Simulation summary

Formula, System, Method, Remark, Result
free-standing (001) slab of polar orthorhombic (Pca21) HfO2 with 8 cation layers, "polar axis ∥ c, bare, relaxed in-plane cell, as-cut areas, +/− faces defined by as-cut P", HSE06 on r2SCAN+rVV10 geometries, "not checked against measurements; the film left that phase as it relaxed, and what it became depends on the search; the k-mesh can miss a band edge", ionization potential E_vac − E_VBM at the positively polarized surface 8.46 eV; ionisation energy at the polarisation's negative face 8.46 eV; EA (positive polar face) 2.90 eV; electron affinity (negative polarization face) 2.90 eV; calculated energy gap (counting any surface states) 5.56 eV
"free-standing ZrO2 slab (parent phase: tetragonal P42/nmc, orientation: (101), cation layers: 8)", "orientation given for a 3.6 × 3.6 × 5.2 Å bulk cell, top and bottom each with 4 × (O exchanged for 2 F) per 45 Å²", one-shot HSE06 on r2SCAN+rVV10 orbitals and geometries, this method missed its lab check; it may have no barrier to the lower form; only metastable; the k-mesh can miss a band edge, ionisation energy I from bulk Ev at the face with higher E_vac 9.97 eV; ionisation energy from the bulk band edge (face with the lower vacuum level) 9.94 eV
a free-standing (100) film of 8 cation layers cut from antipolar orthorhombic (Pbca) Hf0.5Zr0.5O2, "indexed on a 10.0 × 5.2 × 5.1 Å cell, Hf and Zr in alternate planes, bare", one-shot HSE06 on r2SCAN+rVV10 orbitals and geometries, not checked against measurements; the k-mesh can miss a band edge, average ionization potential of the two surfaces 8.15 eV; E_vac − E_CBM averaged over both faces 2.81 eV; calculated energy gap (counting any surface states) 5.33 eV